Simulation summary

[PBE+D3(BJ)] alpha-SnO (space group P4/nmm), freestanding sheet, 4 layers: conduction band minimum below the vacuum level = 3.92 eV; vs expt.: SnO (P4/nmm): electron affinity = 3.8 eV (printed film about 4 nm thick, UPS)
[DFT (PBEsol)] rhombohedral Al2CuAg (space group R3m), Au_Cu defect, 25% Au: N(E) within ~0.4 eV of E_F = 0.320 states/eV per atom
[PW91] 1T-CrTe2, freestanding sheet, 2 layers: N(E) within ~0.2 eV of E_F = 0.551 states/eV per atom, spin polarisation of the electronic states near the Fermi level = 45.34 %, maximum local spin moment = 3.191 μB
[DFT (PBE)] rhombohedral GaInNAs (space group R3m), (11-20) facet, 3.7 Å film: VBM depth below vacuum = 5.39 eV
[DFT (PBEsol)] NbHfS4, freestanding sheet: workfunction = 6.10 eV
[DFT (PBE)] TiSSe, neutral Ti vacancy in a sheet, 36-atom cell, from the pure elements (remark: doubtful: it includes the strain energy of another functional's geometry): E_form = 5.82 eV
[DFT (LDA)] cubic Co2Zr (space group Fd-3m): N(E) within ~0.4 eV of E_F = 1.225 states/eV per atom
[DFT (PBEsol)] orthorhombic InV2B2 (space group Cmmm): cell volume per atom = 11.3 Å³/atom
[DFT (PBE)] trigonal In2PAs (space group P3m1), (11-20) facet, 8.6 Å film: surface energy σ = 0.42 J/m²
[PET-OMAD-S (machine-learned potential)] tetragonal Pt3PdSiGe3 (space group I4mm): enthalpy of formation = -0.48 eV atom⁻¹
[DFT (PBEsol)] hexagonal AlGaIn2O6 (space group P-6m2), Pb_Al defect, 1 in 4: unit-cell edge length a = 3.341 Å, c lattice constant = 12.13 Å, ⟨d_NN⟩ (dopant site, 5-fold coordination) = 2.173 Å, ΔV_atom/V_atom = 4.205 %
[DFT (PBEsol)] tetragonal Zn2Na2AsSb (space group P4mm): unit-cell edge length a = 4.251 Å, c lattice constant = 7.237 Å
[DFT (LDA)] rock-salt HfC: enthalpy of formation = -1.03 eV atom⁻¹; vs expt.: formation enthalpy = -218.8 kJ/mol (cubic, 298 K)
[revTPSS] orthorhombic Sn2ZnO5 (space group Cmcm), (001) facet, 15.4 Å film: conduction band minimum below the vacuum level = 5.51 eV
[DFT (PBE)] Y2BiSb (space group P4/mmm): B_0 = 57 GPa
[r²SCAN+rVV10] CuSe (space group Pmmn), sheet, 1 layer: workfunction = 5.10 eV
[hybrid DFT (HSE06)] orthorhombic Al3As2Sb (space group Imm2), (100) facet, 6.2 Å film: calculated lowest direct bandgap = 0.929 eV
[DFT (PBE)] monoclinic NiPtGeSi (space group P21/m), (010) facet, 5.4 Å film: surface energy σ = 1.36 J/m²
[DFT (PBEsol)] tetragonal Al3RuTi2 (space group I-4m2), Ge_Al defect (next to 6 Al and 6 Ti), 8.33% Ge: N(E) within ~0.4 eV of E_F = 0.543 states/eV per atom
[DFT (r2SCAN)] rhombohedral Sn6CuAuAg4 (space group R-3): enthalpy of formation = 0.06 eV atom⁻¹
[r²SCAN+rVV10] O1-NiO2 (space group P-3m1), freestanding sheet, 1 layer: conduction band minimum below the vacuum level = 6.92 eV
[DFT (PBEsol)] baddeleyite-type HfO2, (001) facet, 10.3 Å film: conduction band minimum below the vacuum level = 3.45 eV; vs expt.: HfO2 (phase not stated): electron affinity = 2.5 eV
[DFT (r2SCAN)] C40 TaSi2 (space group P6422), (0001) facet, 8.7 Å film (remark: doubtful: it includes the strain energy of another functional's geometry): surface energy σ = 2.49 J/m²
[revPBE] trigonal Zn2CdMgO4 (space group P3m1), V_Mg^× defect, 32-atom cell (remark: doubtful: the moment doesn't fit the electron count, so bands are partly filled on this k-mesh): total spin magnetic moment of the cell = 1.823 μB, maximum local spin moment = 0.356 μB